HfMoCr<sub>4</sub> (F-43m) / r2SCAN / spectral reflectance R(λ) at 450 nm 63 % / spectral reflectance R(λ) at 550 nm 66 % / spectral reflectance R(λ) at 633 nm 65 % / spectral reflectance R(λ) at 650 nm 65 %
Mg<sub>2</sub>AuBi (P4/mmm) / r2SCAN / spectral reflectance R(λ) at 450 nm 64 % / spectral reflectance R(λ) at 550 nm 79 % / spectral reflectance R(λ) at 633 nm 84 % / spectral reflectance R(λ) at 650 nm 85 %
Ni<sub>8</sub>ZnSi<sub>2</sub> (C2/m) / r2SCAN / spectral reflectance R(λ) at 450 nm 50 % / spectral reflectance R(λ) at 550 nm 57 % / spectral reflectance R(λ) at 633 nm 62 % / spectral reflectance R(λ) at 650 nm 63 %
TaNiP8 (P-31c) / r2SCAN / spectral reflectance R(λ) at 450 nm 46 % / spectral reflectance R(λ) at 550 nm 50 % / spectral reflectance R(λ) at 633 nm 51 % / spectral reflectance R(λ) at 650 nm 51 %
Y5PdAu4 (P4/mmm) / r2SCAN / spectral reflectance R(λ) at 450 nm 31 % / spectral reflectance R(λ) at 550 nm 32 % / spectral reflectance R(λ) at 633 nm 57 % / spectral reflectance R(λ) at 650 nm 61 %
TiCu<sub>4</sub>ZnAl<sub>2</sub> (P4/mmm) / r2SCAN / spectral reflectance R(λ) at 450 nm 51 % / spectral reflectance R(λ) at 550 nm 54 % / spectral reflectance R(λ) at 633 nm 56 % / spectral reflectance R(λ) at 650 nm 57 %
Y<sub>4</sub>Ir<sub>3</sub>Cu (P4/mmm) / r2SCAN / spectral reflectance R(λ) at 450 nm 38 % / spectral reflectance R(λ) at 550 nm 41 % / spectral reflectance R(λ) at 633 nm 54 % / spectral reflectance R(λ) at 650 nm 57 %
DyCu2Si2 (I4/mmm) / r2SCAN / spectral reflectance R(λ) at 450 nm 48 % / spectral reflectance R(λ) at 550 nm 46 % / spectral reflectance R(λ) at 633 nm 54 % / spectral reflectance R(λ) at 650 nm 54 %